Compound & Case & Theory & Remark & Result \\
\hline
substrate-free ZrO2 film with a thickness of 6 cation layers, cut parallel to the (001) plane of the polar Pca21 crystal & polarization along the c axis, 1×2 cell, 2 added OH⁻ ions on the positive face and 2 added H⁺ ions on the negative face, 1 Y_Zr with 1 H_i in the 53 Å² cell, dopants in the outer cation layer of the positive polar surface & PBEsol on r²SCAN+rVV10 geometries & not checked against measurements; includes a lasting rearrangement of the host; sensitive to the arrangement of H & change in vacuum-level offset upon doping (positive-polarization face minus negative-polarization face) -0.50 eV \\
substrate-free Hf0.5Zr0.5O2 film with a thickness of 6 cation layers, cut parallel to the (001) plane of the polar Pca21 crystal & polar axis c, Hf and Zr in alternating planes, 1×2 cell, with 2 OH⁻ on the positive face and 2 H⁺ on the negative face, doped with 2 Nd for Hf and 1 O vacancy per 53 Å² cell, dopants in the outermost cation layer at the negative face & r²SCAN+rVV10 & not checked against measurements; sensitive to the arrangement of H & change in vacuum-level offset upon doping (positive-polarization face minus negative-polarization face) 0.39 eV \\
a free-standing (001) film of 6 cation layers cut from monoclinic (P21/c) Hf0.5Zr0.5O2 & Hf and Zr in alternate planes, 2×1 cell, bare, doped with 1 Si for Hf per 53 Å² cell, dopants in the middle layers & LDA on r²SCAN+rVV10 geometries & not checked against measurements; its sign can depend on which middle layer the dopants took & ΔE_vac(doped) − ΔE_vac(undoped), both taken as the originally higher-E_vac face minus the originally lower one -0.04 eV \\
wurtzite ZnO (0001) slab model (space group P63mc, 7 cation layers, no substrate) & 2×2 cell, with 2 × (OH⁻ added on the positive face and H⁺ added on the negative face), doped with 1 Ga for Zn and 1 N for O per 36 Å² cell, dopants in the outermost cation layer at the polarization's negative face & r²SCAN on r²SCAN+rVV10 geometries & not checked against measurements; sensitive to the arrangement of H & change in vacuum-level offset upon doping (positive-polarization face minus negative-polarization face) 0.01 eV \\